monoclinic WV₃Si₃Ge [Pm, no. 6] was studied in PET-OMat-S (machine-learned potential), where its shear modulus (Hill average) equals 71.19 GPa, its Young's modulus (Hill average) equals 187.0 GPa, its Poisson's ratio (Hill average) equals 0.314, its longitudinal speed of sound in a polycrystal equals 5.975 km/s, its transverse speed of sound in a polycrystal equals 3.114 km/s and its elastic Debye temperature equals 430.9 K.
tetragonal Hf₂Sn₂SeS [P4mm, no. 99] was studied in N12, where its shear modulus (Hill average) equals 37.69 GPa, its Young's modulus (Hill average) equals 101.7 GPa, its elastic constant C11 equals 173.3 GPa, its elastic constant C12 equals 95.63 GPa, its elastic constant C13 equals 58.20 GPa and its elastic constant C33 equals 244.8 GPa.
Within EAM (force field), rhombohedral AgCu [R-3m, no. 166] is found to have a shear modulus (Hill average) of 34.32 GPa, a Young's modulus (Hill average) of 93.59 GPa, an elastic constant C11 of 175.0 GPa, an elastic constant C12 of 88.95 GPa, an elastic constant C13 of 80.73 GPa and an elastic constant C33 of 179.3 GPa.
Within PET-MAD-S 1.6 (machine-learned potential), orthorhombic Hf₃Ti₃MoW₂Cu₃ [Imm2, no. 44] is found to have a shear modulus (Hill average) of 54.31 GPa, a Young's modulus (Hill average) of 144.9 GPa, a highest zone-centre vibration of the computed cell of 258.1 cm⁻¹, an energy of mixing from HfTiMoCu and HfTiWCu in the F-43m structure of -4.201 meV/atom, a Poisson's ratio (Hill average) of 0.334 and a longitudinal speed of sound in a polycrystal of 4.365 km/s.
Within PET-MAD-S 1.6 (machine-learned potential), rhombohedral CdIn₂SiO₆ [R-3, no. 148] is found to have a shear modulus (Hill average) of 77.98 GPa, a Young's modulus (Hill average) of 202.1 GPa, an elastic constant C11 of 327.6 GPa, an elastic constant C12 of 145.9 GPa, an elastic constant C13 of 72.69 GPa and an elastic constant C33 of 271.2 GPa.
tetragonal Ir₃Zn [P4/mmm, no. 123] was studied in MACE-MPA-0 (machine-learned potential), where its shear modulus (Hill average) equals 116.3 GPa, its Young's modulus (Hill average) equals 304.9 GPa, its elastic constant C11 equals 531.3 GPa, its elastic constant C12 equals 153.9 GPa, its elastic constant C13 equals 201.8 GPa and its elastic constant C33 equals 301.3 GPa.
monoclinic Na₃TaSe₃S [Cm, no. 8] was studied in SevenNet-0 (machine-learned potential), where its shear modulus (Hill average) equals 5.21 GPa, its Young's modulus (Hill average) equals 14.26 GPa, its highest zone-centre vibration of the computed cell equals 431.3 cm⁻¹, its energy of mixing from Na3TaS4 and Na3TaSe4 in the I-42m structure equals -3.223 meV/atom, its Poisson's ratio (Hill average) equals 0.368 and its longitudinal speed of sound in a polycrystal equals 2.707 km/s.
Within PET-OMAD-S (machine-learned potential), tetragonal Ti₄AlAg₃ [I4/mmm, no. 139] is found to have a shear modulus (Hill average) of 35.26 GPa, a Young's modulus (Hill average) of 96.30 GPa, a highest zone-centre vibration of the computed cell of 301.9 cm⁻¹, an energy of mixing from TiAl and TiAg in the P4/mmm structure of 8.574 meV/atom, a Poisson's ratio (Hill average) of 0.365 and a longitudinal speed of sound in a polycrystal of 4.878 km/s.
Within PET-OMat-S (machine-learned potential), hexagonal ZrNiAs [P6₃/mmc, no. 194] is found to have a shear modulus (Hill average) of 74.56 GPa, a Young's modulus (Hill average) of 192.2 GPa, an elastic constant C11 of 275.4 GPa, an elastic constant C12 of 155.5 GPa, an elastic constant C13 of 80.90 GPa and an elastic constant C33 of 216.1 GPa.
Within MACE-MPA-0 (machine-learned potential), tetragonal Zn₉Li [P4/mmm, no. 123] (remark: doubtful: the cell is unstable against strain in DFT) is found to have a shear modulus (Hill average) of 8.41 GPa, a Young's modulus (Hill average) of 24.01 GPa, an elastic constant C11 of 71.53 GPa, an elastic constant C12 of 53.01 GPa, an elastic constant C13 of 42.73 GPa and an elastic constant C33 of 74.90 GPa.
Within SevenNet-l3i5 (machine-learned potential), rhombohedral RbSrCaO₆I [R3, no. 146] is found to have a shear modulus (Hill average) of 29.79 GPa, a Young's modulus (Hill average) of 75.83 GPa, a highest zone-centre vibration of the computed cell of 676.6 cm⁻¹, an energy of mixing from RbSr2O6I and RbCa2O6I in the R-3 structure of 9.720 meV/atom, a Poisson's ratio (Hill average) of 0.273 and a longitudinal speed of sound in a polycrystal of 4.697 km/s.
Within MACE-MPA-0 (machine-learned potential), Sr4HfPbO8 [P2/m] is found to have a shear modulus (Hill average) of 49.99 GPa, a Young's modulus (Hill average) of 128.9 GPa, a highest zone-centre vibration of the computed cell of 611.8 cm⁻¹, an energy of mixing from Sr2HfO4 and Sr2PbO4 in the Pbam structure of 6.499 meV/atom, a Poisson's ratio (Hill average) of 0.290 and a longitudinal speed of sound in a polycrystal of 5.075 km/s.
Within PET-OMAD-S+D3(BJ) (machine-learned potential), tetragonal NaLiCuPS₄ [I-4, no. 82] (remark: doubtful: it relaxed to a cell whose proportions differ from the given one's by over 8%) is found to have a shear modulus (Hill average) of 17.02 GPa, a Young's modulus (Hill average) of 45.24 GPa, an elastic constant C11 of 87.10 GPa, an elastic constant C12 of 41.82 GPa, an elastic constant C13 of 39.03 GPa and an elastic constant C33 of 38.05 GPa.
monoclinic Ga₂B₂AsBi₃ [C2, no. 5] was studied in PET-OMAD-S (machine-learned potential), where its shear modulus (Hill average) equals 34.91 GPa, its Young's modulus (Hill average) equals 88.06 GPa, its highest zone-centre vibration of the computed cell equals 551.1 cm⁻¹, its energy of mixing from Ga4AsBi3 and B4AsBi3 in the I-42m structure equals 45.52 meV/atom, its Poisson's ratio (Hill average) equals 0.261 and its longitudinal speed of sound in a polycrystal equals 3.740 km/s.
orthorhombic MgHg₂Zn₂Se₅ [Imm2, no. 44] was studied in PET-OMAD-S (machine-learned potential), where its shear modulus (Hill average) equals 17.75 GPa, its Young's modulus (Hill average) equals 47.96 GPa, its Poisson's ratio (Hill average) equals 0.351, its longitudinal speed of sound in a polycrystal equals 3.539 km/s, its transverse speed of sound in a polycrystal equals 1.695 km/s and its elastic Debye temperature equals 192.6 K.
Mg2Hg2SSe3 [P3m1] was studied in PET-OMat-S+D3(BJ) (machine-learned potential), where its shear modulus (Hill average) equals 14.46 GPa, its Young's modulus (Hill average) equals 39.62 GPa, its elastic constant C11 equals 71.16 GPa, its elastic constant C12 equals 44.04 GPa, its elastic constant C13 equals 37.88 GPa and its elastic constant C33 equals 74.95 GPa.
rhombohedral Hg₃ZnSe₃Te [R3m, no. 160] was studied in DFT-PBEsol, where its shear modulus (Hill average) equals 16.29 GPa, its Young's modulus (Hill average) equals 44.16 GPa, its elastic constant C11 equals 75.18 GPa, its elastic constant C12 equals 37.94 GPa, its elastic constant C13 equals 36.54 GPa and its elastic constant C33 equals 85.99 GPa.
TiCuAl2 [P4/mmm] was studied in PET-OMAD-S (machine-learned potential), where its shear modulus (Hill average) equals 65.02 GPa, its Young's modulus (Hill average) equals 164.0 GPa, its elastic constant C11 equals 180.1 GPa, its elastic constant C12 equals 77.31 GPa, its elastic constant C13 equals 86.20 GPa and its elastic constant C33 equals 170.8 GPa.
tetragonal SrMo₂Si₂C [P4/mmm, no. 123] was studied in MACE-MPA-0 (machine-learned potential), where its shear modulus (Hill average) equals 69.32 GPa, its Young's modulus (Hill average) equals 177.8 GPa, its elastic constant C11 equals 280.5 GPa, its elastic constant C12 equals 121.8 GPa, its elastic constant C13 equals 65.60 GPa and its elastic constant C33 equals 197.1 GPa.
Within PET-OMat-S (machine-learned potential), trigonal HfTi₅C₆ [P-3m1, no. 164] is found to have a shear modulus (Hill average) of 161.2 GPa, a Young's modulus (Hill average) of 395.1 GPa, an elastic constant C11 of 453.3 GPa, an elastic constant C12 of 134.5 GPa, an elastic constant C13 of 135.7 GPa and an elastic constant C33 of 439.0 GPa.
Within PET-OMat-S (machine-learned potential), hexagonal Sc₃NiGa₃Si₂ [P-62m, no. 189] is found to have a shear modulus (Hill average) of 55.52 GPa, a Young's modulus (Hill average) of 139.6 GPa, an elastic constant C11 of 150.6 GPa, an elastic constant C12 of 64.72 GPa, an elastic constant C13 of 65.61 GPa and an elastic constant C33 of 170.8 GPa.
Within PET-OMat-S (machine-learned potential), orthorhombic WCoRu [Imm2, no. 44] is found to have a shear modulus (Hill average) of 92.10 GPa, a Young's modulus (Hill average) of 246.4 GPa, a Poisson's ratio (Hill average) of 0.338, a longitudinal speed of sound in a polycrystal of 5.182 km/s, a transverse speed of sound in a polycrystal of 2.564 km/s and an elastic Debye temperature of 359.1 K.
orthorhombic Sr₂TaNO₃ [Cmcm, no. 63] was studied in MACE-MPA-0 (machine-learned potential), where its shear modulus (Hill average) equals 63.06 GPa, its Young's modulus (Hill average) equals 161.1 GPa, its Poisson's ratio (Hill average) equals 0.277, its longitudinal speed of sound in a polycrystal equals 5.582 km/s, its transverse speed of sound in a polycrystal equals 3.099 km/s and its elastic Debye temperature equals 415.7 K.
rhombohedral CsLaTeSe [R3m, no. 160] was studied in PET-MAD-S 1.6 (machine-learned potential), where its shear modulus (Hill average) equals 16.39 GPa, its Young's modulus (Hill average) equals 41.24 GPa, its elastic constant C11 equals 51.06 GPa, its elastic constant C12 equals 17.96 GPa, its elastic constant C13 equals 16.57 GPa and its elastic constant C33 equals 51.30 GPa.
monoclinic LiLu₂RuO₆ [P2₁/c, no. 14] was studied in SevenNet-l3i5 (machine-learned potential), where its shear modulus (Hill average) equals 52.14 GPa, its Young's modulus (Hill average) equals 134.4 GPa, its Poisson's ratio (Hill average) equals 0.289, its longitudinal speed of sound in a polycrystal equals 4.634 km/s, its transverse speed of sound in a polycrystal equals 2.525 km/s and its elastic Debye temperature equals 374.2 K.
monoclinic Hg₃NBr₃ [Pm, no. 6] was studied in AM05, where its shear modulus (Hill average) equals 8.44 GPa, its Young's modulus (Hill average) equals 22.89 GPa, its Poisson's ratio (Hill average) equals 0.357, its longitudinal speed of sound in a polycrystal equals 2.200 km/s and its transverse speed of sound in a polycrystal equals 1.038 km/s.
Within DFT-r2SCAN, rhombohedral SrBiSbSnO₆ [R3, no. 146] (remark: doubtful: the cell is unstable against strain in DFT) is found to have a shear modulus (Hill average) of 19.76 GPa, a Young's modulus (Hill average) of 48.16 GPa, an elastic constant C11 of 97.35 GPa, an elastic constant C12 of 61.54 GPa, an elastic constant C13 of -1.55 GPa and an elastic constant C33 of 26.82 GPa.
Within rVV10, monoclinic PoTe₃Se₈ [P2/m, no. 10] is found to have a shear modulus (Hill average) of 15.38 GPa, a Young's modulus (Hill average) of 40.00 GPa, a highest zone-centre vibration of the computed cell of 201.2 cm⁻¹, an energy of mixing from TeSe2 and PoSe2 in the R-3m structure of 1.516 meV/atom and a Poisson's ratio (Hill average) of 0.300.
Within DFT-PBEsol, KLi2P [Pmmn] is found to have a shear modulus (Hill average) of 15.08 GPa, a Young's modulus (Hill average) of 37.42 GPa, a Poisson's ratio (Hill average) of 0.240, a longitudinal speed of sound in a polycrystal of 5.183 km/s and a transverse speed of sound in a polycrystal of 3.029 km/s.
Within MACE-MPA-0 (machine-learned potential), orthorhombic Sc₂GaAl₃ [Pmm2, no. 25] is found to have a shear modulus (Hill average) of 62.86 GPa, a Young's modulus (Hill average) of 148.7 GPa, a Poisson's ratio (Hill average) of 0.183, a longitudinal speed of sound in a polycrystal of 6.646 km/s, a transverse speed of sound in a polycrystal of 4.140 km/s and an elastic Debye temperature of 516.8 K.
tetragonal In₂Ga₃AlP₆ [P-4m2, no. 115] was studied in PET-MAD-S 1.6 (machine-learned potential), where its shear modulus (Hill average) equals 42.37 GPa, its Young's modulus (Hill average) equals 106.8 GPa, its elastic constant C11 equals 138.7 GPa, its elastic constant C12 equals 27.45 GPa, its elastic constant C13 equals 55.69 GPa and its elastic constant C33 equals 114.5 GPa.
rhombohedral Y₂SnN [R-3m, no. 166] was studied in SevenNet-l3i5 (machine-learned potential), where its shear modulus (Hill average) equals 42.67 GPa, its Young's modulus (Hill average) equals 112.6 GPa, its elastic constant C11 equals 145.1 GPa, its elastic constant C12 equals 68.36 GPa, its elastic constant C13 equals 82.58 GPa and its elastic constant C33 equals 193.2 GPa.